Calculated properties

[rigid-ion Morse (force field)] monoclinic BaSr2Mg3O6 (barium strontium magnesium oxide) (C2), +1.5% shear deformation between [100] and [010]: strain energy = 0.248 meV atom⁻¹, tangential stress = 0.328 GPa
[PET-MAD-S 1.6 (machine-learned potential)] rhombohedral Ni3ZnO7 (nickel zinc oxide) (R-3), ε_biax = +2% in the (0001) plane: strain energy = 8.743 meV atom⁻¹, ⟨σ∥⟩ (tension positive) = 6.883 GPa
[r2SCAN+D3(BJ)] orthorhombic ZrTe5 (zirconium telluride) (Cmcm), ε_biax = -1% in the (001) plane: strain energy = 1.321 meV atom⁻¹, ⟨σ∥⟩ (tension positive) = -0.618 GPa
[PBEsol] trigonal Rb2CuNiCl6 (rubidium copper nickel chloride) (P-3m1), ε_biax = +1% in the (0001) plane (remark: doubtful): strain energy = 0.527 meV atom⁻¹, ⟨σ∥⟩ (tension positive) = 0.420 GPa
[PET-MAD-S 1.6 (machine-learned potential)] orthorhombic VNiAs (vanadium nickel arsenide) (Pnma), uniaxial strain ε = +3% along [100]: strain energy = 5.500 meV atom⁻¹, longitudinal stress in uniaxial tension (+) or compression (−) = 4.768 GPa
[PET-OMat-S (machine-learned potential)] monoclinic Sr2LuBiO6 (strontium lutetium bismuth oxide) (C2/m), ε_biax = -0.8% in the (010) plane: strain energy = 1.547 meV atom⁻¹, ⟨σ∥⟩ (tension positive) = -2.114 GPa
[LDA] antiperovskite Co3FeN, uniaxial strain ε = +2.4% along [110]: strain energy = 4.840 meV atom⁻¹, longitudinal stress in uniaxial tension (+) or compression (−) = 6.688 GPa
[PBEsol] LiSc2BiO6 (R3), -1.5% biaxial strain in the (0001) plane: strain energy = 4.404 meV atom⁻¹, ⟨σ∥⟩ (tension positive) = -4.013 GPa
[EAM (force field)] CoNi5Cu4 (P4/mmm), -2.4% uniaxial strain along [100], other dimensions held: strain energy = 6.340 meV atom⁻¹, longitudinal stress in uniaxial tension (+) or compression (−) = -7.834 GPa
[MACE-MPA-0 (machine-learned potential)] orthorhombic MoRu6Co intermetallic (Cmm2), uniaxial strain ε = +1.6% along [010]: strain energy = 5.234 meV atom⁻¹, longitudinal stress in uniaxial tension (+) or compression (−) = 7.533 GPa
[PBEsol] SC16 GaAs (Pa-3), uniaxial strain ε = +1% along [110]: strain energy = 0.670 meV atom⁻¹, longitudinal stress in uniaxial tension (+) or compression (−) = 1.071 GPa
[r2SCAN] tetragonal NiAgGa4 intermetallic (P4/mmm), uniaxial strain ε = -2% along [001] (remark: doubtful): strain energy = 0.982 meV atom⁻¹